Calculated properties

With DFT-r2SCAN, we obtain for BiRbCs2Cl6 (P2_1/c, no. 14) an E_g (r2SCAN, no SOC) of 4.50 eV.